First-principles data

Calculations on the [010]-tilt symmetric (305) grain boundary in WSi2 (C11b structure) with PBEsol + Landauer transport (remark: the same calculation in r2SCAN missed its lab check on pure metals' clean boundaries; a lower structure may exist; sensitive to the cell, as the crystal has few channels) yield a specific resistance of 11.1 fΩ m², a mean electron reflection probability of 64.7 % and a Landauer conductance per area of 0.05825 ×10¹⁵ S/m².
Calculations on the (42-63) twin GB in TaN (WC prototype) with LAK + Landauer transport (remark: the same calculation in r2SCAN missed its lab check on pure metals' clean boundaries; a lower structure may exist; sensitive to the cell, as the crystal has few channels) yield a specific resistance of 188 fΩ m², a mean electron reflection probability of 83.7 % and a Landauer conductance per area of 0.004445 ×10¹⁵ S/m².